{"compound": "pristine Pd(111)", "system": "ordered monolayer of the amine C4H11N (R-NH2 → RNH2*, R = butyl), 5.09 molecules per nm², 1 per cell", "method": "rev-vdW-DF2", "remark": "not checked against measurements; r2SCAN+rVV10's magnetism here may be an artefact", "ΔE_rxn per molecule (vs uncoated surface + gas, negative if favourable) [eV]": -1.10, "SAM formation energy per area vs the unfunctionalized surface and gas-phase precursor (favorable when negative) [eV/nm²]": -5.6, "work function of the unfunctionalized surface [eV]": 5.57}
{"compound": "(111) surface of cubic bixbyite Y2O3, initially clean, following adsorption of 3.1 HBr nm⁻²", "system": "1.94 nm² cell", "method": "r2SCAN+rVV10", "remark": "a rebuilt layer, which a real surface needn't reach", "HOMO level of the slab's upper half relative to vacuum [eV]": -6.53, "LUMO level of the upper half of the slab relative to vacuum [eV]": -1.96}
{"compound": "titanium", "space_group": "P63/mmc, #194", "system": "Cl_{i} diffusion, in the fastest direction, within the (001) plane", "method": "RPBE + harmonic transition-state theory on rescaled r2SCAN geometries and vibrations", "remark": "not checked against measurements", "base-10 logarithm of the diffusivity D (m²/s) at 100 °C": -21.9, "base-10 logarithm of the diffusivity D (m²/s) at 400 °C": -15.0, "base-10 logarithm of the diffusivity D (m²/s) at 800 °C": -11.8, "activation energy for diffusion from the Arrhenius slope at 400 °C [eV]": 1.15, "base-10 logarithm of the Arrhenius prefactor for diffusion in m²/s at 400 °C": -6.4}
{"compound": "the aqueous conversion of [Mn(C6H5O7)(OH)(H2O)4]²⁻ (octahedral, sextet, ligand bound by 1 carboxyl O, protonated at alcohol O) to [Mn(C6H5O7)(OH)(H2O)]²⁻ (trigonal bipyramidal, sextet, ligand bound by 1 alcohol OH and 2 carboxyl O, protonated at coordinated alcohol O)", "system": "balanced by liquid water; ligand, in any protonation state: citrate", "method": "ωB97M-V/SMD//B3LYP-D4 with 12 explicit outer waters and a learned potential's vibrations", "remark": "not checked against measurements; unsure by about 10 kJ/mol", "standard-state Gibbs free energy change (25 °C) [kJ/mol]": 4.0}
{"compound": "interstitial oxygen just below the silicon-terminated (021) surface of ZrSi2", "system": "axes c < a < b, the most weakly bound atom of an adsorbed layer of 4.9 O atoms/nm² (3 per cell), with the others left on the surface, most stable site 2.58 to 5.16 Å deep", "method": "BEEF-vdW on rescaled rev-vdW-DF2 geometries", "remark": "the same calculation in rev-vdW-DF2 missed its lab check on pure metals", "energy referenced to oxygen adsorbed on the surface [eV]": 1.90}
{"compound": "Al7BN8", "space_group": "Cm", "system": "K on Al's site, an ordered alloy, on the 4b site with 4 N neighbours at a mean 1.90 Å, with the pure elements as reservoirs", "method": "rev-vdW-DF2 with HSE06 band edges", "remark": "a lower state may be missing; not converged with the cell's size; not checked against measurements", "formation energy (EF = Eg/2) [eV]": 7.04, "lowest-formation-energy charge state at midgap [e]": -2}
{"compound": "a-Al3O3N", "system": "one Kr atom, at one cell's bottleneck, in a ring of 5 Al, 2 N and 3 O atoms, centred 1.84 Å from the nearest atom of the undisturbed glass, closest contact Kr to N 2.47 Å, at the transition state", "method": "r2SCAN+rVV10", "remark": "a learned potential made the glass; bonds of the glass change; a lower path may be missing", "highest harmonic vibrational wavenumber of the guest in the rigid glass [cm-1]": 270, "2nd highest harmonic normal-mode frequency of the gas species with the glass network fixed [cm-1]": 210}
{"compound": "wurtzite-type AlN with gallium substituted on 16.7% and gadolinium on 16.7% of the cation sites", "system": "stress-free, one quasi-random Al32Ga8Gd8N48 cell, uniform polarization reversal through the layered hexagonal structure", "method": "DFT-LDA", "Ps along c (ΔP/2) [μC/cm²]": 122.5}
{"compound": "the reaction CH3OH* → CH3* + OH* on Mo(321) precovered with 1.2 PhEt per nm²", "system": "1.67 nm² cell, PhEt: ethylbenzene", "method": "optB88-vdW//rev-vdW-DF2", "remark": "the same calculation in rev-vdW-DF2 missed its lab check on clean surfaces' barriers; any barrier to entering the layer is left out", "apparent activation barrier, referenced to the gas-phase reactant [eV]": -0.18}
{"compound": "O_i point defect near the interface of a-La2O3 on a-SiO2", "system": "5.3 Å into the amorphous La2O3 from interface 1, bonded to 3 La + 1 O at charge +2, bonded to 4 La at charge -2", "method": "HSE06 hybrid DFT", "remark": "one site in one model; a metastable level; includes a wider rearrangement of the stack; this method missed its lab check; includes rebonding", "configuration-coordinate difference ΔQ between the 0 and -1 charge states [amu^½ Å]": 20.3}
{"compound": "C2H5* dissociation into CH3* and CH2* on Rh(100)", "method": "rev-vdW-DF2", "remark": "this method missed its lab check", "transition-state energy relative to the adsorbed reactant [eV]": 1.01}
{"compound": "amorphous Ga-Zn oxide (Ga:Zn = 1:5)", "system": "O atom (neighbours Ga at 1.88 Å (which has 4 O), Ga at 1.93 Å (3 O), Zn at 2.07 Å (4 O), Zn at 2.09 Å (4 O); 3.27 Å from the defect) at an O vacancy holding one H (charge 0; as H on metal; the missing O was bonded to 1 Ga and 2 Zn; nearest metals Ga at 1.8 Å, Zn at 1.9 Å, Zn at 1.9 Å, Zn at 3.2 Å and Zn at 3.3 Å)", "method": "r2SCAN meta-GGA", "remark": "a learned potential made the glass; it may ionize in a larger cell; this form is never the stable one in HSE06", "atomic s spin population ρs in the PAW sphere [electrons]": 0.011, "atomic p spin population (PAW sphere) [electrons]": 0.047}
{"compound": "clean (110) facet of GaSb", "system": "etch step *GaF + HF(g) → *GaF-F + H (on 1 Sb), where F is shared with Ga (HF splitting its H-F bond; once the site has reacted with 1 HF), 1.58 nm² cell", "method": "r2SCAN+rVV10", "zero-point contribution to the activation barrier measured from the adsorbed reactant [eV]": -0.11, "ΔZPE (separated reactants → TS) [eV]": -0.07, "ZPE(adsorbed reactant state) − ZPE(separated reactants) [eV]": 0.04, "ZPE correction to ΔE_rxn (product relative to separated reactants) [eV]": -0.02}
{"compound": "interstitial O at the coincidence interface of IrAl(110) with O-terminated α-quartz SiO2(0001)", "system": "one solute atom per 1.27 nm², matched at 10:6 surface cells, rotated by 0°, SiO2 strained by 1.4% and -0.6%", "method": "DFT (PBEsol)", "remark": "the same calculation in r2SCAN missed its lab check; an idealized interface, with no sites tried inside the SiO2; the partner has distorted; may depend strongly on the coverage; the conductor would break within itself first; the fracture surfaces are metastable; the bare oxygen-rich face may have a lower form", "Rice-Wang change in work of separation per solute atom, solute on the IrAl fracture surface (negative if embrittling) [eV]": -1.88}
{"compound": "cubic indium(III) phosphide", "space_group": "F-43m, #216", "system": "complex formed by P-site C and P-site C, charge +1, spin 1/2, about Cs symmetry, nucleus: C with 1 C at 1.26 Å and 1 In at 2.35 Å, part of the defect, 4.14 Å from the atom with the most spin", "method": "HSE06 hybrid DFT", "remark": "this charge is never the stable one", "¹³C hyperfine A-tensor eigenvalue closest to zero [MHz]": -4.29, "intermediate-magnitude principal value of the ¹³C hyperfine tensor [MHz]": -4.57, "largest-magnitude principal value of the ¹³C hyperfine tensor [MHz]": -4.72, "core-polarization contribution to the ¹³C isotropic hyperfine coupling constant [MHz]": 0.15}
{"compound": "threefold-coordinated Ga atom with one dangling bond and three As neighbours, near the interface between HfO2 and GaAs(110)", "system": "1.0 Å into the GaAs from interface 2, the lower (110) face of GaAs against HfO2, total charge 0, reaction: Ga• + HCl → Ga-Cl + H", "method": "r2SCAN+rVV10 + transition-state theory with a kT/h prefactor", "remark": "one path at one site in one model; the released atom ends up bonded, not free; not checked against measurements", "log10(k_rev/s⁻¹) with zero-point energy correction at 125 °C": -1.8, "log10(k_rev/s⁻¹) with zero-point energy correction at 400 °C": 4.5}